At the r2SCAN+rVV10 with independent particles and HSE06's gap, where absorption reaches 1 per μm level, Na3Cu3SeS2 in Cmcm (remark: by direct transitions alone, 0.28 eV above the indirect gap) shows a photon energy at which absorption reaches 1 per μm of 2.02 eV.
At the r2SCAN with independent particles and G0W0's gap, where absorption reaches 1 per μm level, LiLuMg18Se16S4 in P3m1 (gap: G0W0, wavelength: 589, thickness: 500) (remark: by direct transitions alone, 3.06 eV above the indirect gap) shows a photon energy at which absorption reaches 1 per μm of 4.66 eV.
According to r2SCAN with independent particles and HSE06's gap, where absorption reaches 1 per μm, BaSr6PbBe4Ti7O26 in Cm (gap: HSE06, wavelength: 589, thickness: 500) (remark: by direct transitions alone, 0.66 eV above the indirect gap) has a photon energy at which absorption reaches 1 per μm of 3.90 eV.
According to r2SCAN with independent particles and HSE06's gap, where absorption reaches 1 per μm, β-GaSe in P63/mmc (remark: by direct transitions alone, 0.37 eV above the indirect gap) has a photon energy at which absorption reaches 1 per μm of 2.03 eV.
According to r2SCAN with independent particles and HSE06's gap, where absorption reaches 1 per μm, In3Ir4Sb3Te6 in R3 (gap: HSE06, wavelength: 589, thickness: 500) (remark: by direct transitions alone, 0.05 eV above the indirect gap) has a photon energy at which absorption reaches 1 per μm of 0.75 eV.
According to r2SCAN+rVV10 with independent particles and HSE06's gap, where absorption reaches 1 per μm, MgH2Te2 in P-3m1 (remark: by direct transitions alone, 0.20 eV above the indirect gap) has a photon energy at which absorption reaches 1 per μm of 3.11 eV.
At the an independent-particle absorption spectrum (r2SCAN, shifted to HSE06's gap) level, the actinium rhodium oxide Ac3RhO7 in Cmcm (remark: by direct transitions alone, 0.16 eV above the indirect gap) shows a photon energy at which absorption reaches 1 per μm of 1.28 eV.
According to r2SCAN with independent particles and HSE06's gap, where absorption reaches 1 per μm, LuNbO3 in Ima2 (remark: by direct transitions alone, 0.04 eV above the indirect gap) has a photon energy at which absorption reaches 1 per μm of 2.25 eV.